crystal & space group & theory & modulus of elasticity in shear [GPa] & elastic modulus (E) [GPa] & Poisson's ratio & ρ [g/cm^3] & inverse volume compressibility [GPa] & Ranganathan–Ostoja-Starzewski anisotropy index \\
\hline
Sr2Pd3CuSi4 & P-4m2 & r²SCAN & 42.8 & 112 & 0.31 & 6.09 & 98.8 & 0.60 \\